Computed values

Formula & Symmetry & Case & Functional & Remark & Result \\
\hline
argutite (GeO$_{2}$) & - & W$_{\mathrm{Ge}}$ defect, under the most favourable growth conditions for the dopant, Δμ_W = -1.15 eV and Δμ_Ge = 0 eV relative to the elemental phases & r²SCAN with HSE06 band edges & not checked against measurements & formation energy with Fermi level at valence band top (charge +2) -3.47 eV; formation energy with Fermi level at valence band top (charge +1) -1.85 eV; formation energy with Fermi level in mid gap 0.03 eV \\
Si$_{2}$CN$_{4}$ & No. 41 & W$_{\mathrm{Si}}$ defect, μ_W = -1.76 eV and μ_Si = -2.98 eV, referenced to the elements & r²SCAN with HSE06 band edges & the host itself is unstable; the chemical potentials are unsure; not checked against measurements & formation energy with Fermi level at valence band top (charge +2) -0.70 eV; formation energy with Fermi level at valence band top (charge +1) 0.73 eV; formation energy with Fermi level at valence band top (charge 0) 3.47 eV; formation energy with Fermi level at valence band top (charge -1) 7.80 eV; formation energy with Fermi level at valence band top (charge -2) 12.14 eV; formation energy with Fermi level in mid gap 3.47 eV \\
GaAlSb$_{2}$ & No. 115 & Ti$_{\mathrm{Al}}$ defect, chemically ordered alloy, growth conditions giving the lowest formation energy, Δμ(Ti) = -1.04 eV, Δμ(Al) = -0.31 eV with respect to elemental Ti and Al & r²SCAN+rVV10 with HSE06 band edges & not checked against measurements & formation energy with Fermi level at valence band top (charge +1) 1.39 eV; formation energy with Fermi level at valence band top (charge 0) 1.70 eV; formation energy with Fermi level at valence band top (charge -1) 2.56 eV; formation energy with Fermi level at valence band top (charge -2) 4.49 eV; formation energy with Fermi level in mid gap 1.70 eV \\